Simulation summary

Calculations on Sc4Ti3O12 (space group P-1) with r2SCAN meta-GGA yield an average volume per atom of 10.7 Å³/atom.
With Boltzmann equation in r²SCAN+rVV10, we obtain for trigonal In2VTe4 (space group P-3m1) (remark: without scattering by spins) a κL,max/κL,min at 300 K (r2SCAN, BTE) of 7.23, a κ_lat along the lowest-conductivity axis (T = 300 K, BTE, r²SCAN) of 1.13 W m⁻¹ K⁻¹ and an average κ_lat (r2SCAN+vdW, 300 K) of 5.8 W m⁻¹ K⁻¹.
Calculations on hexagonal GST with rev-vdW-DF2 yield an E_f of -0.11 eV per atom. Experiment gives it a formation enthalpy of -96.16 kJ/mol (layered tetradymite-like, 298 K, silver-saturated, extrapolated from 455-505 K, EMF of galvanic cells).
With r2SCAN meta-GGA, we obtain for monoclinic Hg3Te2I2 (space group C2) an ε∞ (r2SCAN) of 7.62.
Calculations on monoclinic BaMgPt2O6 (space group C2/m) with HSE06 hybrid DFT yield a calculated smallest direct gap of 4.01 eV.
With r2SCAN meta-GGA, we obtain for hexagonal Mg2AlB6 (space group P6/mmm) a bulk modulus of 169 GPa.
With r²SCAN+rVV10, we obtain for monoclinic As2Se2S (space group P2_1/c) a net spin moment of 0.00 Bohr magnetons per atom.
Calculations on orthorhombic arsenic with r²SCAN+D4 yield a shear modulus of elasticity of 17 GPa and an elastic modulus (E) of 44 GPa. Measurements on As (R-3m) find a Young's modulus of 39 GPa.